[rev-vdW-DF2] the reaction CHCHCCHO* → CHCHCCH* + O* on Cu(111) (remark: not checked against measurements): reaction energy E_rxn, non-interacting separate adsorbates = 0.90 eV
[RPBE//rev-vdW-DF2] surface reaction CHCO_ads → CH_ads + CO_ads over Ru(0001) (remark: not checked against measurements): reaction energy E_rxn, non-interacting separate adsorbates = -1.11 eV
[optB88-vdW//r2SCAN+rVV10] bare Mo(110), reaction Ru(EtCp)2 → Ru(EtCp)* + EtCp* (Ru(EtCp)2 = bis(ethylcyclopentadienyl)ruthenium), 1.12 nm² cell (remark: not checked against measurements): reaction energy with the products still adsorbed and the surface annealed, referenced to the separated reactants = -3.95 eV
[rev-vdW-DF2] decomposition of surface-bound HCO to surface-bound CH and oxygen adatom on Ir(111) (remark: not checked against measurements): reaction energy E_rxn, non-interacting separate adsorbates = -0.29 eV
[r2SCAN+rVV10//rev-vdW-DF2] the reaction Ti(N(CH3)2)2(Cp)* → Ti(N(CH3)2)(Cp)* + N(CH3)2* on Al-terminated γ-TiAl(110) (remark: this method puts whole depositions too far uphill; the energy of spin polarization is rev-vdW-DF2's; the slab's lower magnetic state isn't used): reaction energy E_rxn, non-interacting separate adsorbates = -0.26 eV
[PBE0-D3(BJ) on r2SCAN+rVV10 geometries] porous organosilicate glass (SiCOH) with two methyl groups to three Si (modelled as Si27C18O45H54), reaction Si-CH3 + NH3 → Si-NH2 + CH4 of one molecule with one Si-CH3 bond, at one 1.83 Å bond picked as typical, with the attacked Si bonded to 3 O and 1 C, and the leaving C to 3 H and 1 Si at angles of 110°, 110° and 112° to the bond (remark: the same calculation in r2SCAN+rVV10 missed its lab check on reaction energies; the glass is a bond-switching model): overall reaction energy from the separated molecule and glass to the reacted glass and gaseous by-product (negative if exothermic) = -0.62 eV
[RPBE//rev-vdW-DF2] the reaction CH3CN* + O* → CH2CN* + OH* on Co(0001) (remark: not checked against measurements): reaction energy E_rxn, non-interacting separate adsorbates = 0.81 eV
[ωB97M-V//r2SCAN+rVV10] α-cristobalite SiO2(101) with 4.9 single silanols per nm², reaction O-Hf(NEtMe)3* + OH → O-Hf(NEtMe)2(OH)* + NEtMe (ligand's substitution by a radical; following O-H* + Hf(NEtMe)4 → O-Hf(NEtMe)3* + HNEtMe; the grafted Hf is bonded to one O and one OH of the surface), 1.63 nm² cell (remark: not checked against measurements): energy of reaction between isolated reactants and isolated products = -1.61 eV
[r2SCAN+rVV10//rev-vdW-DF2] surface reaction SiH3OH_ads → SiH3_ads + OH_ads over W(110) (remark: not checked against measurements): reaction energy E_rxn, non-interacting separate adsorbates = -0.17 eV
[rev-vdW-DF2//r2SCAN+rVV10] H-covered Si(001)-2×1, with its top three layers of Ge, reaction H* + H* → H2(g) (recombinative desorption) at the two atoms of one dimer (Ge-H and Ge-H), in-plane supercell area 2.36 nm² (remark: not checked against measurements; other bonds change too; the surface rearranged as it relaxed): E_rxn to fully separated products = 0.96 eV, reaction energy with products still adsorbed = 0.90 eV, energy needed to release the adsorbed product into the gas phase = 0.06 eV
[r2SCAN+rVV10//rev-vdW-DF2] SiN_ads → N_ads + Si_ads on Al3Ta(110), Al-terminated (remark: not checked against measurements): reaction energy E_rxn, non-interacting separate adsorbates = 0.91 eV
[r2SCAN+rVV10//rev-vdW-DF2] dissociation of adsorbed SiN into adsorbed N and Si on Al/Rh-terminated RhAl(110) (remark: not checked against measurements): reaction energy E_rxn, non-interacting separate adsorbates = 0.45 eV
[r2SCAN+rVV10//rev-vdW-DF2] dissociation of adsorbed CH3CH(CH3)NCCH2 into adsorbed CH3C(CH3)NCCH2 and H on the Ni/Si-terminated NiSi(111) surface (remark: not checked against measurements): reaction energy E_rxn, non-interacting separate adsorbates = -0.09 eV
[RPBE//rev-vdW-DF2] dissociation of adsorbed AlHCl into adsorbed AlCl and H on the Al/Ni-terminated NiAl(110) surface (remark: this method puts whole depositions too far uphill): reaction energy E_rxn, non-interacting separate adsorbates = -0.15 eV
[r2SCAN+rVV10//rev-vdW-DF2] the reaction Pt(CH2)(CH3)2(Cp)* → Pt(CH3)2(Cp)* + CH2* on Si-terminated PtSi(011) (axes b < a < c) (remark: this method puts whole depositions too far uphill): reaction energy E_rxn, non-interacting separate adsorbates = 0.13 eV
[rev-vdW-DF2] reaction acac* → CH3CCHC(CH3)O* + O* on Al-terminated θ-CuAl2(001), acac: acetylacetonate (remark: not checked against measurements; the surface itself rearranges): reaction energy E_rxn, non-interacting separate adsorbates = -1.26 eV
[rev-vdW-DF2//r2SCAN+rVV10] hydroxylated monoclinic ZrO2(-111) surface with a bridging OH density of 4.5 nm⁻², reaction O-H* + O-Hf(NEtMe)3* → (O)2Hf(NEtMe)2* + HNEtMe (later ligand exchange; following O-H* + Hf(NEtMe)4 → O-Hf(NEtMe)3* + HNEtMe; the grafted Hf is bonded to two O of the surface), in-plane supercell area 1.33 nm² (remark: not checked against measurements): reaction energy to the separated products at the best site found = 0.72 eV, reaction energy with products still adsorbed = 0.71 eV
[rev-vdW-DF2] SiBr2Cl2(a) → SiBrCl2(a) + Br(a) on the Si-terminated (111) face of TiSi2, Strukturbericht C54 (remark: not checked against measurements): reaction energy E_rxn, non-interacting separate adsorbates = -0.98 eV
[rev-vdW-DF2//r2SCAN+rVV10] adsorbate-free MgO(100), etch step HBr(g) → Br (on 1 Mg) + H (on 1 O) (HBr splitting its H-Br bond, starting over Mg and O), 1.41 nm² slab cell (remark: not checked against measurements): reaction energy from the separated reactants to the product = -1.27 eV
[RPBE//r2SCAN+rVV10] bare (0001) surface of α-Al2O3, etch step *OH + *OH → *O + H2O(g) (H2O forming from OH and a neighbouring OH; once the site has reacted with 2 HCl), 1.37 nm² slab cell (remark: not checked against measurements; other bonds change too; the initial surface may have a lower form): reaction energy to the separated products, at the best site found = 1.52 eV
[ωB97M-V//r2SCAN+rVV10] Si(100)-(2×1):H with one H per dimer atom, reaction Si-H* + Si3H8 → Si-SiH2(SiH3)* + SiH4, in-plane cell area 1.18 nm² (remark: not checked against measurements): final-state energy with products adsorbed, relative to reactants at infinite separation = -0.53 eV, ΔE, separated reactants → separated products = -0.37 eV, energy cost of desorbing the volatile by-product = 0.16 eV
[ωB97M-V//r2SCAN+rVV10] monoclinic HfO2(-111) hydroxylated to 2.3 OH/nm² at terminal sites and 2.3 OH/nm² at bridging sites, reaction O-H* + MoO2Cl2 → O-MoO2Cl* + HCl, in-plane cell area 1.31 nm² (remark: not checked against measurements): final-state energy with products adsorbed, relative to reactants at infinite separation = -2.15 eV, ΔE, separated reactants → separated products = -1.74 eV, energy cost of desorbing the volatile by-product = 0.41 eV
[r2SCAN+rVV10//rev-vdW-DF2] the reaction Ni(dmap)* + O* → Ni(CH3N(CH3)CH2C(CH3)O)* + OH* on Ni(111), dmap: 1-dimethylamino-2-propoxide (remark: this method puts whole depositions too far uphill): reaction energy E_rxn, non-interacting separate adsorbates = 0.37 eV
[optB88-vdW//rev-vdW-DF2] the reaction Rh(EtCp)* → Rh* + (EtCp)* on Rh(211) (remark: this method puts whole depositions too far uphill): reaction energy E_rxn, non-interacting separate adsorbates = 0.11 eV